formula; space group; case; method; remark; result; experimental value
wurtzite aluminium arsenide; P63mc; -; DFT-r2SCAN; -; "largest phonon frequency in the Brillouin zone 398 cm^-1; highest long-wavelength LO phonon frequency ωLO 398 cm^-1; average phonon frequency ⟨ω⟩ 239 cm^-1; first-moment Debye temperature 459 K; largest gap in the phonon spectrum 111 cm^-1; ZPE 44.5 meV/atom"; "AlAs (F-43m): zone-centre LO phonon = 49.5 meV; AlAs (sphalerite, F-43m): Debye temperature = 417 K"
CdGa4As4S; R3m; 600 K; DFT-r2SCAN; -; "50% thermal conductivity accumulation frequency at 100 nm grain size 77 cm^-1; 90% thermal conductivity accumulation frequency at 100 nm grain size 143 cm^-1"; -
CZGeSe (Cu2ZnGeSe4); I-4; conduction-band electrons; r2SCAN+SOC; The undoped crystal's own electrons and holes change the coefficient by 10 μV/K or more up to 10¹⁸ per cm³ at 600 K and up to 10¹⁹ at 900 K, and the second set's often at heavier doping and lower temperature too. Those values hang on the gap, and on giving electrons and holes the same relaxation time. r2SCAN usually makes a gap too narrow. HSE06 gives these bands a gap of 0.99 eV; "S at carrier concentration 1e+18 cm⁻³ and T = 300 K -167 uV/K; S at carrier concentration 1e+19 cm⁻³ and T = 300 K -89 uV/K; S at carrier concentration 1e+20 cm⁻³ and T = 300 K -66 uV/K"; -
yttrium scandium sulfide YScS3; Pnma; -; DFT-HSE06; -; "high-frequency dielectric constant 6.66; refractive index n 2.58; double refraction 0.068; sub-gap reflectivity R 0.195; electronic polarizability αe 16.6 Å³ per formula unit"; -
HfTi2O6; C2/m; -; DFT-r2SCAN; -; "shortest Ti–O distance 1.85 Å; shortest Hf–O distance 2.07 Å"; -
hafnium manganese silicide HfMnSi; Pnma; -; DFT-r2SCAN; -; "average self-force constant of Hf 187 N/m; average self-force constant of Mn 166 N/m; average self-force constant of Si 196 N/m"; -
La2OTe2; Ibam; 300 K; r2SCAN+rVV10; -; "median free path of the heat carriers 21 nm; median vg of heat-carrying phonons 1.9 km/s; median phonon scattering time for heat-carrying modes 9.4 ps"; -
Ba2PN3; P-1; -; DFT-r2SCAN; -; static dielectric constant ε0 22; -
LaIrO3; Pnma; -; DFT-r2SCAN; -; "La-projected mean phonon frequency 134 cm^-1; Ir-projected mean phonon frequency 168 cm^-1; O-projected mean phonon frequency 415 cm^-1"; -
MgSb2Se4; C2/m; 600 K; r2SCAN+rVV10; -; κ_lat (b axis) 1.9 W m-1 K-1; -
zinc manganese telluride Zn2MnTe3; Cc; -; r2SCAN+rVV10; without LO-TO splitting; highest phonon wavenumber at q = 0 (without LO–TO splitting) 199 cm^-1; -
Sr7CaPd2O12; R32; holes; r2SCAN+SOC; -; "S at carrier concentration 1e+18 cm⁻³ and T = 600 K 722 uV/K; S at carrier concentration 1e+19 cm⁻³ and T = 600 K 524 uV/K; S at carrier concentration 1e+20 cm⁻³ and T = 600 K 330 uV/K; S at carrier concentration 1e+21 cm⁻³ and T = 600 K 161 uV/K"; -